First-principles data

Task: estimate the r²SCAN result for a neutral Al vacancy defect (10-fold site) in La3Al11 (C2/m) (28-atom supercell).
Answer: N(E) within ~0.4 eV of E_F 0.339 states/eV per atom